Task: estimate the r²SCAN+rVV10 result for Cs3InS3 in C2/m.
Answer: bulk modulus 18 GPa

Q: What does DFT-r2SCAN give for a Sc4Mg3Si2(10-1) slab in P2/m, monoclinic?
A: The surface energy is 1.0 J/m².

Task: estimate the DFT-r2SCAN result for Sc2GeS4 in Pnma.
Answer: net moment 0.0 μB per atom

Q: What does DFT-r2SCAN give for Zr4TaMoC2N2 in Pmma, orthorhombic?
A: The energy of formation is -1.2 eV per atom.